Simulation summary

At the DFT-HSE06 level, the V$_{O}$-V$_{O}$ associate in hexagonal lanthanum(III) oxide (charge -3, spin 3/2, on the O site with 4 La at a mean 2.39 Å and the O site with 4 La at a mean 2.39 Å, about C2h symmetry, nucleus: La with 6 O at 2.37 to 2.84 Å, 3.72 Å from the atom with the most spin, mean of 4 alike) (remark: hardly checked against measurements for such a metal; the ground state is unsure; the orbital term is left out, and may be large; the isotropic part lacks core polarization) shows an isotropic ¹³⁹La hyperfine coupling a of 12.7 MHz and an axial ¹³⁹La hyperfine coupling b (A∥ = a + 2b) of -3.67 MHz.